Calculated properties

formula  case  method  remark  result
amorphous InGaO_x (In/Ga = 1/5)  Ga atom (neighbours O at 1.85, 1.85, 1.87, 2.02 and 2.35 Å; nearest metal Ga at 2.76 Å; 4.1 Å from the defect) at an O vacancy with one H 2.1 Å away (charge 0; as H on metal; the missing O was bonded to 3 Ga; the metals nearest to the vacant site are Ga at 1.7 Å, Ga at 2.2 Å, Ga at 2.4 Å, Ga at 3.2 Å and Ga at 3.4 Å)  HSE06 on r²SCAN geometries  not checked against measurements; a learned potential made the glass; this method's Ga and In couplings were 30 to 70% too small in two measured radicals; the isotropic part lacks core polarization; this form is never the stable one in HSE06  isotropic ⁶⁹Ga hyperfine coupling 47.4 MHz; principal ⁶⁹Ga hyperfine value (smallest in size) 45.6 MHz; principal ⁶⁹Ga hyperfine value (middle in size) 46.1 MHz; principal ⁶⁹Ga hyperfine value (largest in size) 50.6 MHz
pristine monoclinic ZrO2(001)  etch step CF3I(g) → CF3 (on 1 O and 1 Zr) + I (on 2 Zr), with the surface's O-Zr formed (CF3I breaking its C-I bond), 1.07 nm² cell  RPBE//r²SCAN+rVV10  not checked against measurements; the surface is metastable, as it has a lower form  activation barrier (from the adsorbed state) 1.89 eV; transition-state energy (relative to the separated reactants) 2.10 eV; reverse barrier 3.05 eV; overall barrier (largest rise from any state to a later one) 2.10 eV